At the r²SCAN level, Sc4HfTiO10 (space group Amm2) shows a formation enthalpy of -3.8 eV per atom.
At the r²SCAN+D3(BJ) level, monoclinic ordered In0.75Ga0.25Te0.5S0.5 (space group No. 6) shows a formation enthalpy of -0.5 eV per atom.
According to rVV10, rhombohedral Te2As2Se (space group No. 166) has a formation enthalpy of -0.1 eV per atom.
At the MACE-MPA-0 (machine-learned potential) level, GdY2Zn6Al6 (space group Fmmm) shows a formation enthalpy of -0.4 eV per atom.